r2SCAN run on orthorhombic VTaO5 (Pnma), (100) surface plane finished: ionization potential (IP) = 8.6 eV
r2SCAN+rVV10 run on triclinic Cr2ZnF12 (P-1), (001) surface plane finished: ionization potential (IP) = 9.0 eV